the (100) ScMnRuSi2 surface in I-4m2, tetragonal (5.8-Å-thick slab) was studied in r²SCAN+rVV10, where its electron work function equals 4.42 eV. A neutral copper antisite on the aluminum site in Zr3PdCu2Al3 in P31m, trigonal (supercell size: 27 atoms, reference: pure elements) was studied in rVV10 (remark: doubtful: it includes the strain energy of another functional's geometry), where its formation energy equals 1.08 eV. the (110) Ni5Cu surface in P4/mmm, tetragonal (6.9-Å-thick slab) was studied in PBEsol, where its surface energy σ equals 2.54 J m-2. Within r²SCAN, a neutral bromine self-interstitial in Na2CdSnBr6 in R3, rhombohedral (30-atom supercell) is found to have a net μ_spin per cell of 1 μB and a maximum local spin moment of 0.249 μB. Within mBEEF, cadmium on the silicon site in SiC2N4 in Pn-3m, cubic (substituted fraction x = 1/4) is found to have a net μ_spin per cell of 2 μB and a maximum local spin moment of 0.256 μB. I substituting for At (2-fold site) in a sheet of LaAt3 (1 in 24) was studied in HSE06 (remark: doubtful: it includes the strain energy of another functional's geometry), where its substitutional energy equals 0.11 eV. the (001) YFeF6 surface in Fm-3m, cubic (12.3-Å-thick slab) was studied in PBEsol, where its surface energy σ equals 0.57 J m-2. Within HSE06, the (010) In3Al2As4Sb surface in Imm2, orthorhombic (4.3-Å-thick slab) is found to have a computed minimum vertical band gap of 1.798 eV. Within WC, the (010) double perovskite MgLa2ZrO6 surface (5.8-Å-thick slab) is found to have a CBM depth below vacuum of 1.38 eV. Ge substituting for Zn in ZnWO4 in P2/c (1 in 4) was studied in HSE06 (remark: doubtful), where its computed widest DOS gap near the Fermi level EF equals 2.138 eV. Nb4InC2P in P-6m2, hexagonal was studied in SevenNet-0 (machine-learned potential), where its Voigt–Reuss–Hill shear modulus equals 52.26 GPa, its VRH Young's modulus equals 142.4 GPa, its C11 equals 228.3 GPa, its C12 equals 119.6 GPa, its C13 equals 150.2 GPa and its C33 equals 282.3 GPa. TiW in R3, rhombohedral was studied in MS-B86bl (remark: doubtful: the average over energy may be far from the value at the Fermi level itself, and can even change the other way), where its average DOS within approximately ±0.4 eV of the Fermi level equals 1.019 states/eV per atom. Within r²SCAN, germanium on the tantalum site (next to 3 N and 3 O) in TaNO in C2/m, monoclinic (substituted fraction x = 1/12) is found to have a net μ_spin per cell of 1 μB and a maximum local spin moment of 0.545 μB. A 2D slab of NbS2 in P-6m2, hexagonal (N = 3 layers) was studied in rVV10, where its cleavage energy Ecl equals 0.46 J m-2. Within HSE06, selenium on the nickel site (site 2 of 3) in Ba6Ni5O15 in R32, rhombohedral (substituted fraction x = 1/5) (remark: doubtful: it includes the strain energy of another functional's geometry) is found to have a substitutional energy of -0.81 eV. Mn3Co3Si2 in R3m, rhombohedral was studied in PBEsol+DMFT, where its max. long-lived d moment (PM state) equals 3.273 μB and its max. d-shell μ_inst equals 3.483 μB. Within AM05, NbRh in P4/mmm, tetragonal is found to have an average DOS within approximately ±0.4 eV of the Fermi level of 0.825 states/eV per atom. A sheet of SnMoSe4 in Cm (4 layers) was studied in r²SCAN, where its average DOS within approximately ±0.2 eV of the Fermi level equals 0.399 states/eV per atom. Within MS-B86bl, bromine on the selenium site in Sc2SeS in P63/mmc, hexagonal (substituted fraction x = 1/8) is found to have an average DOS within approximately ±0.4 eV of the Fermi level of 0.412 states/eV per atom. CaFe3O4 in Pm-3m was studied in PBEsol (remark: doubtful: the cell and its end members may not have kept one structure), where its ΔE_mix vs. Fm-3m CaO and Fm-3m FeO equals 101.0 meV atom⁻¹. Within LDA, a neutral tin self-interstitial in Zr6PdSn2 in P31m, trigonal (27-atom supercell) is found to have an average DOS within approximately ±0.4 eV of the Fermi level of 0.861 states/eV per atom. A neutral vacant molybdenum site in MoPtNi2 in I4/mmm, tetragonal (supercell size: 32 atoms, reference: pure elements) was studied in vdW-DF-cx (remark: doubtful: it includes the strain energy of another functional's geometry), where its formation energy equals 1.51 eV. TiPdIn in P63/mmc, hexagonal was studied in HISS, where its average DOS within approximately ±0.4 eV of the Fermi level equals 0.509 states/eV per atom. Ba4Ga in I4/m was studied in SCAN+rVV10, where its computed energy gap equals 0.00 eV.